Simulation summary

compound & symmetry & system & theory & result \\
\hline
RhCo$_4$ & I4/m & - & r²SCAN & mass per unit volume 9.66 g/cc; formation energy with respect to competing phases 25 meV per atom; atomization energy per atom 4.86 eV/atom; density of states at the Fermi level 0.75 per eV per atom \\
PbAlO(BO3) & Pnma & - & r²SCAN+U+rVV10 & mass per unit volume 6.43 g/cc \\
GaCoBi$_2$O$_6$ & P2$_1$/m & spin polarization neglected & r²SCAN+U+rVV10 & mass per unit volume 8.42 g/cc \\
WZn$_3$O$_5$ & P1 & - & r²SCAN & mass per unit volume 7.18 g/cc; formation energy with respect to competing phases 70 meV per atom; atomization energy per atom 4.69 eV/atom; density of states at the Fermi level 0.03 per eV per atom \\
WTi$_2$B$_2$C$_2$ & P$\bar{6}$m2 & - & r²SCAN & mass per unit volume 8.12 g/cc; formation energy with respect to competing phases 113 meV per atom; atomization energy per atom 7.13 eV/atom; density of states at the Fermi level 0.54 per eV per atom \\
LiO$_2$ & Pbca & - & r²SCAN & mass per unit volume 2.25 g/cc; formation energy with respect to competing phases 80 meV per atom; atomization energy per atom 3.35 eV/atom \\
TiSbCO$_5$ & Cmce & - & r²SCAN+U+rVV10 & mass per unit volume 3.93 g/cc; formation energy with respect to competing phases 85 meV per atom \\
B$_4$AsP$_3$ & P$\bar{4}$3m & - & r²SCAN+rVV10 & mass per unit volume 3.62 g/cc; formation energy with respect to competing phases 14 meV per atom; atomization energy per atom 5.25 eV/atom \\
Zn$_3$Ba$_3$N$_4$ & P$\bar{1}$ & - & r²SCAN & mass per unit volume 5.30 g/cc; formation energy with respect to competing phases 139 meV per atom; atomization energy per atom 3.37 eV/atom \\
Bi$_3$CrAs & C2/m & - & r²SCAN+rVV10 & mass per unit volume 8.96 g/cc; formation energy with respect to competing phases 74 meV per atom; atomization energy per atom 2.98 eV/atom; density of states at the Fermi level 0.19 per eV per atom \\
TbTm4OsTe4 & C2/m & - & r²SCAN+rVV10 & mass per unit volume 9.18 g/cc; formation energy with respect to competing phases 20 meV per atom; density of states at the Fermi level 0.61 per eV per atom \\
Ti2Ru2Si & P21/m & - & r²SCAN & mass per unit volume 7.69 g/cc; formation energy with respect to competing phases 27 meV per atom; atomization energy per atom 6.20 eV/atom; density of states at the Fermi level 0.19 per eV per atom \\
SrCoGe & I41md & - & r²SCAN & mass per unit volume 5.32 g/cc; formation energy with respect to competing phases 252 meV per atom; atomization energy per atom 3.70 eV/atom; density of states at the Fermi level 0.27 per eV per atom \\
Sc$_2$Si$_2$N$_4$Se & P2$_1$/c & - & r²SCAN+rVV10 & mass per unit volume 3.67 g/cc; formation energy with respect to competing phases 187 meV per atom; atomization energy per atom 5.98 eV/atom \\
Al$_2$Fe$_6$C & Fm$\bar{3}$m & - & PBEsol & mass per unit volume 6.94 g/cc; formation energy with respect to competing phases 14 meV per atom; density of states at the Fermi level 0.93 per eV per atom \\
Ga2C & P-1 & - & r²SCAN & mass per unit volume 5.25 g/cc; formation energy with respect to competing phases 33 meV per atom; atomization energy per atom 4.40 eV/atom; density of states at the Fermi level 0.13 per eV per atom \\